Computed values

According to GGA-PBEsol, NaTl3 (Pm-3m, no. 221) has a volume of 27.0 Å³ per atom.
At the r2SCAN+D3(BJ)-ATM level, Ga2AlPAs2 (P3m1, no. 156) shows a theoretical smallest direct gap of 1.524 eV.
According to PBE+D3(BJ), VNb3S4Se4 (P-3m1, no. 164) (-1% (0001) biaxial strain) (remark: doubtful) has a largest spin moment on one atom of 0.574 μB.
According to r2SCAN+rVV10, CoNi3Ge2Si2 (Pm, no. 6) has a theoretical band gap of 0.00 eV.